Simulation summary

| compound | functional | remark | result |
|---|---|---|---|
| film of MoRh3 on 3C-SiC(001) | r2SCAN | - | interface energy 1.36 J/m2 |
| Fm-3m ThGe(100) on P4mm PbTiO3(210) | r2SCAN+rVV10 | - | smallest cross-interface atomic separation 2.38 Å; interfacial dipole energy 0.38 eV |
| R-3c Ni3C(10-14) on Fm-3m K2SiF6(110) | r2SCAN+rVV10 | this method failed a lab check: work of separation | work of interfacial separation 0.40 J/m2 |
| film of Y3Ge5 on Ga2AsSb(001) | r2SCAN with HSE06 band edges | this method failed a lab check: a barrier's change between two contacts on one III–V crystal; this method failed a lab check: a barrier's change between two nitrides or other such compounds on Si or Ge | Schottky barrier Φn -0.06 eV; Schottky barrier Φp 0.47 eV |
| ZnSTe (Te content 62.5%)/InP interface, coherently strained to (110)-oriented InP | HSE06 + spin-orbit coupling | this method failed a lab check: barrier for electrons | conduction band discontinuity ΔEc (positive if higher in the second layer) -0.524 eV |
| FeGa3(001) (P42/mnm) deposited on InGaAs2(100) (P-4m2) [zincblende (110)] | r2SCAN+rVV10 with HSE06 band edges | - | valence band discontinuity ΔEv (positive if higher in the film) -0.20 eV; conduction band discontinuity ΔEc (positive if higher in the film) 0.16 eV |
| δ-MoN-type MoN(0001)/Fe(110) interface | r2SCAN+rVV10 | - | work of separation (WoS) 4.28 J/m2; metal–substrate work of adhesion Wa (not exceeding 2σ_metal) 4.28 J/m2; equilibrium contact angle 59 °; metal–substrate distance 1.20 Å |
| amorphous Ge3N4 on GaN(0001) | r2SCAN with dielectric-dependent hybrid r2SCAN band edges | doubtful; this method missed its lab check | valence band discontinuity ΔEv (positive if higher in the semiconductor) -0.49 eV |
| InGaSb2(100) (P-4m2) [zincblende (110)] deposited on WSe2(0001) (P63/mmc) | r2SCAN+rVV10 with HSE06 band edges | - | valence band discontinuity ΔEv (positive if higher in the film) 0.66 eV; conduction band discontinuity ΔEc (positive if higher in the film) -0.64 eV |
| InSb/InGaSb (In content 87.5%) interface, coherently strained to (001)-oriented InAs0.0625Sb0.9375 | HSE06 + spin-orbit coupling | a layer has next to no gap | conduction band discontinuity ΔEc (positive if higher in the second layer) -0.070 eV; valence band discontinuity ΔEv (positive if higher in the first layer) -0.005 eV; calculated band gap Eg of the first layer 0.091 eV; calculated band gap Eg of the second layer 0.017 eV |
| Pnma CaTiO3(001) on P42/mnm MgF2(100) | r2SCAN+rVV10 with HSE06 band edges | - | valence band discontinuity ΔEv (positive if higher in the film) 2.37 eV; conduction band discontinuity ΔEc (positive if higher in the film) -3.34 eV |
| Fd-3m Ge(110) on P-4m2 AlGaAs2(112) [zincblende (110)], fit 2 | HSE06 | not checked against measurements | valence band discontinuity ΔEv (positive if higher in the film) 0.87 eV; conduction band discontinuity ΔEc (positive if higher in the film) -0.18 eV |